DFT results

BiOCl(001)/GaAs(110) stack
functional: r2SCAN+rVV10 with HSE06 band edges
valence-band edge of the film above that of the substrate: -3.00 eV
conduction-band edge of the film above that of the substrate: -0.944 eV

RbLaSe2(10-14)/RbNdSe2(10-14) stack
functional: r2SCAN+rVV10 with HSE06 band edges
remark: 4f levels left out
valence-band edge of the film above that of the substrate: -0.193 eV
conduction-band edge of the film above that of the substrate: 0.169 eV

trigonal SiO2(10-10)/MgF2(110) stack
functional: r2SCAN+rVV10 with HSE06 band edges
valence-band edge of the film above that of the substrate: 1.86 eV
conduction-band edge of the film above that of the substrate: 0.0918 eV

Cu2O(110)/La2Zr2O7(110) stack
functional: r2SCAN+rVV10 with HSE06 band edges
valence-band edge of the film above that of the substrate: 2.81 eV
conduction-band edge of the film above that of the substrate: -0.784 eV

trigonal GeO2(10-10)/ScAl3N4(010) [wurtzite (11-20)] stack
functional: r2SCAN+rVV10 with HSE06 band edges
valence-band edge of the film above that of the substrate: -1.35 eV
conduction-band edge of the film above that of the substrate: -0.962 eV

BaTe(100)/SrTe(100) stack
functional: r2SCAN+rVV10 with HSE06 band edges
valence-band edge of the film above that of the substrate: 0.0972 eV
conduction-band edge of the film above that of the substrate: -0.0569 eV

Fm-3m NaBr(110) on P4/mmm K2PdCl4(201)
functional: r2SCAN+rVV10 with HSE06 band edges
valence-band edge of the film above that of the substrate: -0.0216 eV
conduction-band edge of the film above that of the substrate: 2.27 eV

InP(100)/hexagonal MoTe2(0001) stack
functional: r2SCAN+rVV10 with HSE06 band edges
valence-band edge of the film above that of the substrate: 0.228 eV
conduction-band edge of the film above that of the substrate: 0.401 eV

Fm-3m KF(100) on P-4m2 AlGaAs2(001) [zincblende (100)]
functional: r2SCAN+rVV10 with HSE06 band edges
valence-band edge of the film above that of the substrate: -3.86 eV
conduction-band edge of the film above that of the substrate: 2.79 eV

SrTiO3(110)/SiGe(110) stack
functional: r2SCAN+rVV10 with HSE06 band edges
valence-band edge of the film above that of the substrate: -3.26 eV
conduction-band edge of the film above that of the substrate: -0.930 eV

Si(111)/RbHoO2(0001) stack, lattice match 2
functional: r2SCAN+rVV10 with HSE06 band edges
remark: 4f levels left out
valence-band edge of the film above that of the substrate: 0.154 eV
conduction-band edge of the film above that of the substrate: -3.79 eV

Li2Te(110)/TlCl(110) stack
functional: r2SCAN+rVV10 with HSE06 band edges
valence-band edge of the film above that of the substrate: 1.62 eV
conduction-band edge of the film above that of the substrate: 2.28 eV